DFT results

1. Ca2BN2Cl (#62), holes: r2SCAN+SOC Seebeck coefficient at 300 K and a carrier concentration of 1e+18 cm⁻³ 715 μV/K, Seebeck coefficient at 300 K and a carrier concentration of 1e+19 cm⁻³ 517 μV/K, Seebeck coefficient at 300 K and a carrier concentration of 1e+20 cm⁻³ 321 μV/K, Seebeck coefficient at 300 K and a carrier concentration of 1e+21 cm⁻³ 140 μV/K